Within r2SCAN+U, Fe2WO6 [Cmc21] is found to have a D$_{calc}$ of 5.00 g/cm3 and an energy above the convex hull of competing phases of 95 meV atom⁻¹.